Calculated properties

Q: What does DFT (PBEsol) give for WMoPt2 (space group P4/mmm, tetragonal)?
A: The ρ0λ averaged over transport directions is 7.475 10⁻¹⁶ Ω m², the ab-plane ρ × λ is 6.779 10⁻¹⁶ Ω m², the c-axis resistivity scaling figure of merit (ρ0λ) is 9.405 10⁻¹⁶ Ω m², the Poisson's ratio (Voigt–Reuss–Hill average) is 0.280, the aggregate compressional wave velocity VP is 5.331 km/s and the shear sound speed (polycrystalline) is 2.948 km/s.

Q: What does DFT (PBEsol) give for HfNi2Cu (space group P4/mmm, tetragonal)?
A: The ρ0λ averaged over transport directions is 14.49 10⁻¹⁶ Ω m², the ab-plane ρ × λ is 11.32 10⁻¹⁶ Ω m², the c-axis resistivity scaling figure of merit (ρ0λ) is 32.89 10⁻¹⁶ Ω m², the Poisson's ratio (Voigt–Reuss–Hill average) is 0.308, the aggregate compressional wave velocity VP is 4.989 km/s and the shear sound speed (polycrystalline) is 2.628 km/s.

Q: What does DFT (PBEsol) give for CaPd2Sn (space group P4/mmm, tetragonal)?
A: The ρ0λ averaged over transport directions is 12.73 10⁻¹⁶ Ω m², the ab-plane ρ × λ is 16.78 10⁻¹⁶ Ω m², the c-axis resistivity scaling figure of merit (ρ0λ) is 8.591 10⁻¹⁶ Ω m², the Poisson's ratio (Voigt–Reuss–Hill average) is 0.372, the aggregate compressional wave velocity VP is 4.039 km/s and the shear sound speed (polycrystalline) is 1.824 km/s.

Q: What does DFT (PBEsol) give for NbZn2Ag (space group P4/mmm, tetragonal)?
A: The ρ0λ averaged over transport directions is 11.22 10⁻¹⁶ Ω m², the ab-plane ρ × λ is 9.638 10⁻¹⁶ Ω m², the c-axis resistivity scaling figure of merit (ρ0λ) is 16.69 10⁻¹⁶ Ω m², the Poisson's ratio (Voigt–Reuss–Hill average) is 0.329, the aggregate compressional wave velocity VP is 4.813 km/s and the shear sound speed (polycrystalline) is 2.430 km/s.

Task: estimate the DFT (PBEsol) result for ZrTiMo (space group P3m1, trigonal).
Answer: ρ0λ averaged over transport directions 11.97 10⁻¹⁶ Ω m², ab-plane ρ × λ 22.85 10⁻¹⁶ Ω m², c-axis resistivity scaling figure of merit (ρ0λ) 6.130 10⁻¹⁶ Ω m², Poisson's ratio (Voigt–Reuss–Hill average) 0.393, aggregate compressional wave velocity VP 5.027 km/s and shear sound speed (polycrystalline) 2.112 km/s

Task: estimate the DFT (PBEsol) result for SrCu2 (space group P6/mmm, hexagonal).
Answer: ρ0λ averaged over transport directions 14.45 10⁻¹⁶ Ω m², ab-plane ρ × λ 12.63 10⁻¹⁶ Ω m², c-axis resistivity scaling figure of merit (ρ0λ) 20.29 10⁻¹⁶ Ω m², Poisson's ratio (Voigt–Reuss–Hill average) 0.299, aggregate compressional wave velocity VP 3.914 km/s and shear sound speed (polycrystalline) 2.098 km/s

Q: What does DFT (PBEsol) give for Mo2CGe (space group R3m, rhombohedral)?
A: The ρ0λ averaged over transport directions is 9.374 10⁻¹⁶ Ω m², the ab-plane ρ × λ is 8.034 10⁻¹⁶ Ω m², the c-axis resistivity scaling figure of merit (ρ0λ) is 14.07 10⁻¹⁶ Ω m², the Poisson's ratio (Voigt–Reuss–Hill average) is 0.338, the aggregate compressional wave velocity VP is 6.138 km/s and the shear sound speed (polycrystalline) is 3.037 km/s.

Q: What does DFT (PBEsol) give for BaPtZnIn (space group R3m, rhombohedral)?
A: The ρ0λ averaged over transport directions is 20.95 10⁻¹⁶ Ω m², the ab-plane ρ × λ is 17.20 10⁻¹⁶ Ω m², the c-axis resistivity scaling figure of merit (ρ0λ) is 37.13 10⁻¹⁶ Ω m², the Poisson's ratio (Voigt–Reuss–Hill average) is 0.353, the aggregate compressional wave velocity VP is 3.116 km/s and the shear sound speed (polycrystalline) is 1.484 km/s.

Q: What does DFT (PBEsol) give for YPt2Li (space group I4/mmm, tetragonal)?
A: The ρ0λ averaged over transport directions is 12.31 10⁻¹⁶ Ω m², the ab-plane ρ × λ is 11.71 10⁻¹⁶ Ω m², the c-axis resistivity scaling figure of merit (ρ0λ) is 13.71 10⁻¹⁶ Ω m², the Poisson's ratio (Voigt–Reuss–Hill average) is 0.372, the aggregate compressional wave velocity VP is 3.636 km/s and the shear sound speed (polycrystalline) is 1.643 km/s.

Q: What does DFT (PBEsol) give for BaMgAu (space group P-6m2, hexagonal)?
A: The ρ0λ averaged over transport directions is 16.71 10⁻¹⁶ Ω m², the ab-plane ρ × λ is 15.14 10⁻¹⁶ Ω m², the c-axis resistivity scaling figure of merit (ρ0λ) is 21.09 10⁻¹⁶ Ω m² and the Poisson's ratio (Voigt–Reuss–Hill average) is 0.413.

Q: What does DFT (PBEsol) give for SrZrAu2 (space group P4/mmm)?
A: The ρ0λ averaged over transport directions is 12.11 10⁻¹⁶ Ω m², the ab-plane ρ × λ is 9.271 10⁻¹⁶ Ω m², the c-axis resistivity scaling figure of merit (ρ0λ) is 31.30 10⁻¹⁶ Ω m², the Poisson's ratio (Voigt–Reuss–Hill average) is 0.345, the aggregate compressional wave velocity VP is 3.347 km/s and the shear sound speed (polycrystalline) is 1.629 km/s.

Q: What does DFT-LDA give for MoNi (space group P4/mmm, tetragonal)?
A: The ρ0λ averaged over transport directions is 5.317 10⁻¹⁶ Ω m², the ab-plane ρ × λ is 4.628 10⁻¹⁶ Ω m², the c-axis resistivity scaling figure of merit (ρ0λ) is 7.574 10⁻¹⁶ Ω m², the Poisson's ratio (Voigt–Reuss–Hill average) is 0.338, the aggregate compressional wave velocity VP is 6.329 km/s and the shear sound speed (polycrystalline) is 3.130 km/s.

Task: estimate the DFT (PBEsol) result for AuSn2Sb (space group R3m).
Answer: ρ0λ averaged over transport directions 10.34 10⁻¹⁶ Ω m², ab-plane ρ × λ 14.76 10⁻¹⁶ Ω m², c-axis resistivity scaling figure of merit (ρ0λ) 6.464 10⁻¹⁶ Ω m², Poisson's ratio (Voigt–Reuss–Hill average) 0.399, aggregate compressional wave velocity VP 3.081 km/s and shear sound speed (polycrystalline) 1.265 km/s

Q: What does DFT (PBEsol) give for YPtAs (space group P-6m2, hexagonal)?
A: The ρ0λ averaged over transport directions is 17.59 10⁻¹⁶ Ω m², the ab-plane ρ × λ is 22.62 10⁻¹⁶ Ω m², the c-axis resistivity scaling figure of merit (ρ0λ) is 12.17 10⁻¹⁶ Ω m², the Poisson's ratio (Voigt–Reuss–Hill average) is 0.328, the aggregate compressional wave velocity VP is 4.283 km/s and the shear sound speed (polycrystalline) is 2.166 km/s.

Q: What does DFT (PBEsol) give for Au2NiIn (space group I-4m2)?
A: The ρ0λ averaged over transport directions is 9.458 10⁻¹⁶ Ω m², the ab-plane ρ × λ is 10.74 10⁻¹⁶ Ω m², the c-axis resistivity scaling figure of merit (ρ0λ) is 7.638 10⁻¹⁶ Ω m² and the Poisson's ratio (Voigt–Reuss–Hill average) is 0.416.

Task: estimate the DFT (PBEsol) result for Zr2SbS (space group R3m, rhombohedral).
Answer: ρ0λ averaged over transport directions 12.55 10⁻¹⁶ Ω m², ab-plane ρ × λ 12.18 10⁻¹⁶ Ω m², c-axis resistivity scaling figure of merit (ρ0λ) 13.37 10⁻¹⁶ Ω m², Poisson's ratio (Voigt–Reuss–Hill average) 0.277, aggregate compressional wave velocity VP 5.532 km/s and shear sound speed (polycrystalline) 3.071 km/s

Q: What does DFT (PBEsol) give for Sc2HfGa (space group P4/mmm, tetragonal)?
A: The ρ0λ averaged over transport directions is 12.92 10⁻¹⁶ Ω m², the ab-plane ρ × λ is 11.02 10⁻¹⁶ Ω m², the c-axis resistivity scaling figure of merit (ρ0λ) is 19.70 10⁻¹⁶ Ω m², the Poisson's ratio (Voigt–Reuss–Hill average) is 0.244, the aggregate compressional wave velocity VP is 4.731 km/s and the shear sound speed (polycrystalline) is 2.754 km/s.

Q: What does DFT (PBEsol) give for YZrIn (space group I4mm, tetragonal)?
A: The ρ0λ averaged over transport directions is 15.43 10⁻¹⁶ Ω m², the ab-plane ρ × λ is 12.82 10⁻¹⁶ Ω m², the c-axis resistivity scaling figure of merit (ρ0λ) is 26.01 10⁻¹⁶ Ω m², the Poisson's ratio (Voigt–Reuss–Hill average) is 0.297, the aggregate compressional wave velocity VP is 4.299 km/s and the shear sound speed (polycrystalline) is 2.311 km/s.

Q: What does DFT (PBEsol) give for MgHf2Sn (space group P4/mmm)?
A: The ρ0λ averaged over transport directions is 10.72 10⁻¹⁶ Ω m², the ab-plane ρ × λ is 9.996 10⁻¹⁶ Ω m², the c-axis resistivity scaling figure of merit (ρ0λ) is 12.52 10⁻¹⁶ Ω m², the Poisson's ratio (Voigt–Reuss–Hill average) is 0.272, the aggregate compressional wave velocity VP is 4.093 km/s and the shear sound speed (polycrystalline) is 2.292 km/s.

Q: What does DFT (PBEsol) give for Y2ScAg (space group P4mm, tetragonal)?
A: The ρ0λ averaged over transport directions is 13.58 10⁻¹⁶ Ω m², the ab-plane ρ × λ is 11.07 10⁻¹⁶ Ω m², the c-axis resistivity scaling figure of merit (ρ0λ) is 24.81 10⁻¹⁶ Ω m², the Poisson's ratio (Voigt–Reuss–Hill average) is 0.315, the aggregate compressional wave velocity VP is 3.970 km/s and the shear sound speed (polycrystalline) is 2.062 km/s.

Q: What does DFT (PBEsol) give for RuAu (space group P-3m1, trigonal)?
A: The ρ0λ averaged over transport directions is 7.590 10⁻¹⁶ Ω m², the ab-plane ρ × λ is 5.875 10⁻¹⁶ Ω m², the c-axis resistivity scaling figure of merit (ρ0λ) is 18.23 10⁻¹⁶ Ω m², the Poisson's ratio (Voigt–Reuss–Hill average) is 0.363, the aggregate compressional wave velocity VP is 4.385 km/s and the shear sound speed (polycrystalline) is 2.031 km/s.

Task: estimate the DFT (PBEsol) result for TiRuCu (space group I4mm, tetragonal).
Answer: ρ0λ averaged over transport directions 10.20 10⁻¹⁶ Ω m², ab-plane ρ × λ 12.53 10⁻¹⁶ Ω m², c-axis resistivity scaling figure of merit (ρ0λ) 7.429 10⁻¹⁶ Ω m², Poisson's ratio (Voigt–Reuss–Hill average) 0.341, aggregate compressional wave velocity VP 5.745 km/s and shear sound speed (polycrystalline) 2.820 km/s

Q: What does DFT (PBEsol) give for V2Te (space group I4/mmm, tetragonal) (remark: doubtful)?
A: The ρ0λ averaged over transport directions is 9.937 10⁻¹⁶ Ω m².

Q: What does DFT (PBEsol) give for VNiSi (space group P6_3/mmc, hexagonal)?
A: The ρ0λ averaged over transport directions is 12.16 10⁻¹⁶ Ω m², the ab-plane ρ × λ is 12.48 10⁻¹⁶ Ω m², the c-axis resistivity scaling figure of merit (ρ0λ) is 11.55 10⁻¹⁶ Ω m², the Poisson's ratio (Voigt–Reuss–Hill average) is 0.308, the aggregate compressional wave velocity VP is 7.313 km/s and the shear sound speed (polycrystalline) is 3.851 km/s.